Simulation summary

hybrid DFT (HSE06) predicts that tetragonal La2Os4GaCu3C2 in I4mm has a calculated band gap E_g of 0.00 eV.
hybrid DFT (HSE06) predicts that orthorhombic VZnPt7 in Imm2 has a calculated band gap E_g of 0.00 eV.